First-principles data

Formula	Space group	Functional	Length of lattice vector a [Å]	Length of lattice vector b [Å]	Lattice parameter c [Å]	D_calc [g/cc]	Mean nearest-neighbor separation [Å]	Cell angle beta (conventional cell) [°]
NbNi₂Zr	Pm	DFT (r2SCAN)	3.194	3.972	5.119	8.094	2.568	107.7